Simulation summary

Calculations on a neutral Nb vacancy in tetragonal Nb₂VPd₉ [P4/mmm, #123] (24-atom cell, from the pure elements) with DFT (PBEsol) yield a defect formation energy of 1.20 eV.
Calculations on a Si atom occupying a Sn lattice site in rhombohedral SnGe₃ [R3̄m, #166] (1 in 8) with BEEF-vdW yield a density of states within about 0.4 eV of the Fermi level of 0.068 states/eV per atom.
With PET-OMat-S (machine-learned potential), we obtain for neutral interstitial Cu in monoclinic SnGeSi₁₄ [Cm, #8] (48-atom cell, from the pure elements) a defect formation energy of 1.23 eV.
With r2SCAN meta-GGA, we obtain for neutral Zr on the Ba site in cubic Ba₂ZrRuO₆ [Fm3̄m, #225] (30-atom cell) a mean outward shift of the defect site's first shell of neighbours of -0.089 Å and a largest shift of a host atom of 0.656 Å.
Calculations on the (101̄0) surface of hexagonal YPt₂Sn [P6₃/mmc, #194] (11.7 Å film) with SOGGA yield a work function of 3.82 eV.
With PET-OMat-S (machine-learned potential), we obtain for monoclinic MoWCoNi₂Si₄ [Cm, #8] an energy of formation of -0.09 eV per atom.
Calculations on the (100) surface of tetragonal Fe₈Pt [I4/mmm, #139] (12.8 Å film) with HISS yield a density of states within about 0.2 eV of the Fermi level of 0.262 states/eV per atom, a spin polarisation near the Fermi level of -25.52 % and a largest spin moment on one atom of 3.357 μB.
With PBEsol+DMFT, we obtain for tetragonal CaCoC [P4/nmm, #129] a largest lasting moment of a d shell in the paramagnet of 0.060 μB, a largest instantaneous moment of a d shell of 1.424 μB and a mass enhancement of the quasiparticles of 1.103.
Calculations on a neutral Ti vacancy in hexagonal Ti₂WMoTe₈ [P6̄m2, #187] (48-atom cell, from the pure elements) with DFT-LDA (remark: doubtful: it includes the strain energy of another functional's geometry) yield a defect formation energy of 2.88 eV.
With DFT (PBEsol), we obtain for monoclinic In₄Bi [C2/m, #12] a volume of 27.0 Å³ per atom.
With DFT (PBEsol), we obtain for the (100) surface of In5PAs4 [I4/mmm] (4.0 Å film) a work function of 4.70 eV.
Calculations on the (001) surface of ScNbGe [I4/mmm] (7.4 Å film) with HSE12 yield a work function of 2.81 eV.
With HSE06 hybrid DFT, we obtain for Bi substituting for Y in Y2HfN3 [I4/mmm] (1 in 10) a density of states within about 0.4 eV of the Fermi level of 0.153 states/eV per atom.
Calculations on the (110) surface of tetragonal Ag₃Cu₇ [P4mm, #99] (5.8 Å film) with DFT-LDA (remark: doubtful: it includes the strain energy of another functional's geometry) yield a surface energy of 1.61 J/m².
Calculations on a (010) film of RuIrCo₃ (about 7 Å thick (on the ordered crystal's own axes), with Mn for the outermost Co) with r2SCAN meta-GGA yield a theoretical band gap of 0.00 eV.
Calculations on tetragonal Sc₃MnNi₂ [P4/mmm, #123] with PBEsol+DMFT yield a largest lasting moment of a d shell in the paramagnet of 3.306 μB and a largest instantaneous moment of a d shell of 3.506 μB.
With HSE06 hybrid DFT, we obtain for a vanadium atom occupying a Ti lattice site (site 3 of 4) in rhombohedral HfZr₃Ti₄N₈ [R3m, #160] (25% V) a density of states within about 0.4 eV of the Fermi level of 0.332 states/eV per atom.
With SevenNet-0 (machine-learned potential), we obtain for a Hf atom occupying a Ca lattice site (6-fold site) in orthorhombic Ca₃Zn [Cmcm, #63] (1 in 18) a substitution energy of 1.60 eV.
With HSE06 hybrid DFT, we obtain for the (10-10) surface of ScCuGe [P-62m] (11.1 Å film) (remark: doubtful: it includes the strain energy of another functional's geometry) a surface energy of 1.77 J/m².
Calculations on a neutral Te vacancy (site 3 of 3) in monoclinic Sc₅AsTe₅ [C2/m, #12] (33-atom cell, from the pure elements) with DFT-LDA (remark: doubtful: it includes the strain energy of another functional's geometry) yield a defect formation energy of 3.81 eV.
Calculations on tetragonal Pt₂AuCu₅ [I4/mmm, #139] with r2SCAN meta-GGA yield a lattice constant a of 5.468 Å, a lattice constant c of 7.140 Å, a density of 14.08 g/cm³, a mean distance to the nearest neighbour of 2.631 Å and a mean distance from Cu to its 12 nearest neighbours of 2.665 Å.
Calculations on a (100) film of Fe₁₀Si (about 10 Å thick, with Ru for the outermost Fe) with r2SCAN meta-GGA yield a net moment of 2.28 μB per atom.
With r2SCAN meta-GGA, we obtain for the (100) surface of monoclinic TaMo₃ [C2/m, #12] (7.9 Å film) a work function of 3.99 eV.
With DFT (PBEsol), we obtain for the (112̄0) surface of hexagonal HgP₂ [P6₃/mmc, #194] (6.6 Å film) (remark: doubtful) a density of states within about 0.2 eV of the Fermi level of 0.381 states/eV per atom.